compound; case; functional; remark; result
a-InGaZnO4 cooled at a rate of 3 × 10¹² K/s; In atom (bonded to 5 O at 2.05 to 2.31 Å), defect-free, melt-quenched sample 1; r²SCAN; "such values missed their lab check, which had only other elements; a learned potential made the glass; the sign means little, as η is near 1"; "¹¹⁵In quadrupolar coupling constant C_Q -275 MHz; η_Q 0.97"
a-In–Ga–Zn–O with cation ratio In:Ga:Zn = 1:4:1; "In atom (bonded to 5 O; 4.00 Å from the defect) at an O vacancy holding one H (charge +1; as H on metal; the missing O was bonded to 3 Ga; nearest metals Ga at 1.8 Å, Ga at 2.0 Å, Ga at 2.1 Å, Ga at 2.8 Å and Ga at 3.4 Å)"; HSE06 on r2SCAN geometries; "such values missed their lab check, which had only other elements; a learned potential made the glass"; ¹¹⁵In quadrupolar coupling constant C_Q -295 MHz